Calculated properties

Q: What does rev-vdW-DF2 give for atomic Si adsorbed on Ru/Si-terminated CsCl-type RuSi(110)?
A: The shortest Si-Ru distance (adsorbate Si, surface Ru) is 2.34 Å and the shortest adsorbate-surface Si-Si bond length is 2.81 Å.

Q: What does rev-vdW-DF2 give for SiH₂I₂ adsorbed on the clean Ru(0001) surface (coverage 0.99 per nm², reacted: split into Si (on Ru), 2 × H (on Ru) and 2 × I (on Ru), 2 Si-H and 2 I-Si bonds opened)?
A: The shortest adsorbate–surface Si–Ru distance is 2.33 Å.

Task: estimate the vdW-DF2 result for SiH₂ on unpassivated RuAl(110) (molecularly adsorbed at 1.00 per nm²) (remark: at best metastable, as a reacted form is lower in r2SCAN+rVV10).
Answer: shortest adsorbate–surface Si–Ru distance 2.46 Å